Computed values

Within r²SCAN+rVV10, the Mössbauer hyperfine parameters of 121Sb in K4SbBr (space group C2/c, No. 15) is found to have a Sb Mössbauer isomer shift with respect to InSb of 0.83 mm/s, a quadrupolar coupling constant at the Sb nucleus of -2.83 mm/s, a principal EFG component Vzz at the Sb site of 6.45 ×10²¹ V/m² and a η of the EFG at Sb of 0.25.